Q: What does r2SCAN meta-GGA give for a-Fe82B10P8 (remark: a learned potential made the glass)?
A: The density is 7.266 g/cm3, the average coordination number is 12.2, the average bond length d_avg is 2.520 Å and the ΔE_form is -0.00884 eV atom⁻¹.

Task: estimate the r2SCAN with HSE06's shift result for melt-quenched amorphous Ge43Si8Se24S25 (remark: a learned potential made the glass).
Answer: refractive index (1550 nm) 3.300

Task: estimate the r2SCAN with HSE06's shift result for melt-quenched amorphous SiO1.66N0.226 (remark: a learned potential made the glass).
Answer: calculated band gap energy by the Tauc method 6.49 eV and refractive index (633 nm) 1.543

Task: estimate the r2SCAN+rVV10 result for melt-quenched amorphous Si0.83B0.17O0.589N0.884 (remark: a learned potential made the glass).
Answer: density 2.693 g/cm3, Young's modulus of elasticity 169 GPa, average cation coordination number 3.82, average bond length d_avg 1.670 Å and ΔE_form -1.67 eV atom⁻¹

Q: What does r2SCAN meta-GGA give for melt-quenched amorphous (B2O3)0.316(SiO2)0.496(Y2O3)0.188 (remark: a learned potential made the glass)?
A: The static dielectric constant is 7.37.

Task: estimate the r2SCAN+rVV10 result for melt-quenched amorphous Ge28Te22Se50 (remark: a learned potential made the glass).
Answer: density 4.522 g/cm3, Young's modulus of elasticity 16.1 GPa, average coordination number 2.57, average bond length d_avg 2.459 Å and ΔE_form -0.121 eV atom⁻¹

Q: What does r2SCAN meta-GGA give for melt-quenched amorphous Si0.89Al0.11O1.097N0.565 (remark: a learned potential made the glass)?
A: The static dielectric constant is 5.70.

Task: estimate the r2SCAN+rVV10 result for amorphous P15As5Se80 (remark: a learned potential made the glass).
Answer: density 3.971 g/cm3, Young's modulus of elasticity 13.2 GPa, average coordination number 2.21, average bond length d_avg 2.335 Å and ΔE_form 0.0465 eV atom⁻¹

Task: estimate the r2SCAN with HSE06's shift result for melt-quenched amorphous (B2O3)0.512(ZnO)0.425(Al2O3)0.063 (remark: a learned potential made the glass).
Answer: calculated band gap energy by the Tauc method 5.60 eV and refractive index (633 nm) 1.631

Q: What does r2SCAN meta-GGA give for melt-quenched amorphous Al0.54Si0.3Y0.16O1.2N0.3 (remark: a learned potential made the glass)?
A: The static dielectric constant is 9.43.

Q: What does r2SCAN meta-GGA give for a-Fe45Co28Al15Zr12 (remark: a learned potential made the glass)?
A: The density is 7.114 g/cm3, the average coordination number is 12.5, the average bond length d_avg is 2.655 Å and the ΔE_form is -0.0748 eV atom⁻¹.

Q: What does r2SCAN with HSE06's shift give for melt-quenched amorphous Ge20As30Se50 (at.%) (remark: a learned potential made the glass; this method failed a lab check: Tauc gap, between like materials)?
A: The calculated band gap energy by the Tauc method is 1.38 eV.